Q: What does DFT-r2SCAN give for the substitutional-interstitial W-H pair (W on the Mo site) in cubic Mo (space group Im-3m) (108-site cell, 5.30 Å separation, no common host neighbours, H with 4 Mo neighbours)?
A: The shortest hydrogen-molybdenum distance is 1.83 Å.